Calculated properties

α-Bi2Te3, Sb at the Te position (Sb_Te), Wyckoff 6c, local environment 3 × Bi and 2 × Te, avg. neighbor distance 3.36 Å by r2SCAN+rVV10 → distance from the Sb atom to its nearest neighbour, Te (charge +1) 2.85 Å, displacement of the Sb atom from the lattice site (charge +1) 0.57 Å